Formula; Case; Theory; Remark; Result
4H-SiC; Sr dopant on a Si site (SrSi), site 2a, first coordination shell 4 × C, average site–C distance 1.88 Å; r²SCAN; -; "distance from the Sr atom to its nearest neighbour, C (charge -1) 2.29 Å; displacement of the Sr atom from the lattice site (charge -1) 0.19 Å; distance from the Sr atom to its nearest neighbour, C (charge -2) 2.32 Å; displacement of the Sr atom from the lattice site (charge -2) 0.03 Å"
cubic diamond (C); substitutional Sr atom (SrC); r²SCAN; this charge state isn't settled; "distance from the Sr atom to its nearest neighbour, C (charge +2) 1.93 Å; displacement of the Sr atom from the lattice site (charge +2) 0.30 Å; distance from the Sr atom to its nearest neighbour, C (charge +1) 1.99 Å; displacement of the Sr atom from the lattice site (charge +1) 0.11 Å; distance from the Sr atom to its nearest neighbour, C (charge 0) 1.90 Å; displacement of the Sr atom from the lattice site (charge 0) 0.30 Å"